* Ca2Y3NpN6 (calcium yttrium neptunium nitride) (No. 12): r2SCAN net magnetic moment μ 0.00 μ_B/atom